{"formula": "O dangling bond (backed by one Si) with F in place of the O near the interface of SiO2 on Si(110)", "case": "5.8 Å into the a-SiO2 from interface 1", "xc": "hybrid DFT (HSE06)", "remark": "one site in one model; not checked against measurements", "passivation energy relative to molecular F2 and O2, E_F at Si mid-gap, negative when exothermic [eV]": -2.91}